Simulation summary

We ran SevenNet-0 (machine-learned potential) on the (100) surface of ZrPt8 in I4/mmm (8.4 Å film) and found that its surface energy is 1.5 J/m². When a (010)-oriented film of CaO3 (approx. thickness 9 Å, S instead of the outermost O) is calculated with DFT (LDA), the calculated smallest direct gap is 2.018 eV. We ran DFT-HSE06 on monoclinic Hg2Zn8S2Te5Se3 in C2 and found that its onset of strong absorption (10 per μm) is 2.477 eV, its reflectance at 589 nm is 25.75 %, its refractive index at 589 nm is 3.027, its extinction coefficient at 589 nm is 0.298, its refractive index at 193 nm is 2.133 and its extinction coefficient at 193 nm is 2.227. When Na3LiS4 in C222 is calculated with optB88-vdW, the energy of formation is -1.0 eV per atom.